Within r2SCAN+rVV10, a surface O atom (bonded to 2 H and Hf; donating an H bond to Cl, donating an H bond to O; 2.8 Å below the adsorbate-free surface's top heavy atom) beside reacted WCl6 (split into Cl5W (on Hf and O) and Cl (on Hf)) on amorphous HfO2 with 6.7 OH per nm² (coverage 0.84 per nm²) (remark: one small patch, and a learned potential made the glass; other products may be lower) is found to have a shortest bond length O-H of 0.97 Å, a longest bond length O-H of 0.99 Å, a bond length O-Hf of 2.37 Å, a hydrogen-bond length from H to its acceptor (donated to O) of 1.85 Å and a hydrogen-bond length from H to its acceptor (donated to Cl) of 2.51 Å.